Computed values

compound, space group, theory, theoretical direct band gap [eV], theoretical E_g (with SOC) [eV]
monoclinic C₃H₅KO₄, "P2₁/c, #14", HSE06, 6.99, 6.94